According to r2SCAN ΔSCF on HSE06 geometries, an O atom (bonded to 2 Hf at 2.09 to 2.10 Å and 1 Zr at 2.21 Å; 2.5 Å from the defect's centre; 5.5 Å into the orthorhombic Hf0.5Zr0.5O2 from the interface) at an O vacancy (charge +2; 3.0 Å into the orthorhombic Hf0.5Zr0.5O2 from the interface) in a stack of orthorhombic Hf0.5Zr0.5O2(100) on amorphous SiO2 (remark: atoms' shifts narrowly missed their lab check; one small model of the interface; the alloy is an ordered stand-in) has an O 1s core-level shift (CLS) referenced to the same atom in the defect-free cell of 0.57 eV. At the HSE06 + transition-state theory with r2SCAN prefactors level, interstitial H in amorphous In-Ga-Zn oxide (In:Ga:Zn = 10:1:1) (177-atom sample no. 4) (remark: a learned potential made the glass; the activation energy is too high, to judge by measurements) shows an activation energy E_a for diffusion of the defect with charge +1 between 100 and 400 °C of 1.43 eV and a log₁₀(D₀ / cm² s⁻¹) for charge state +1, 100–400 °C of -2.2.